{"compound": "Heusler TiFe2Sn", "system": "[001]–[110] shear strain: +3.6%", "method": "HSE06", "calculated direct gap Eg,dir [eV]": 1.479, "strain energy [meV atom⁻¹]": 8.149, "τ [GPa]": 5.474}
{"compound": "orthorhombic AgInS2", "space_group": "Pmn21", "method": "r2SCAN", "remark": "without LO-TO splitting", "ω_max(Γ) [cm⁻¹]": 360}
{"compound": "monoclinic Hf3Fe2CoPt6", "space_group": "C2/m", "method": "HISS", "remark": "doubtful", "volume per atom [A^3/atom]": 16}
{"compound": "Ti2SnO6", "space_group": "P-31m", "method": "MS1", "calculated Eg [eV]": 2.4}